First-principles data

Q: What does r2SCAN+rVV10 give for Pb2P2Se6 in P-31c, No. 163?
A: The mass that the first step takes up as O2 is 10.1 %.

Q: What does r2SCAN+rVV10 give for Cs2Au2Se3 in C2/c, No. 15?
A: The mass that the first step takes up as O2 is 1.8 %.